{"compound": "cubic ordered In0.25Al0.75As", "space_group": "#215", "system": "interstitial Co atom, chemically ordered alloy", "method": "r²SCAN", "remark": "a lower state may be missing", "on-site magnetic moment of Co in the 0 charge state, integrated over the PAW sphere [Bohr magnetons]": 1.12}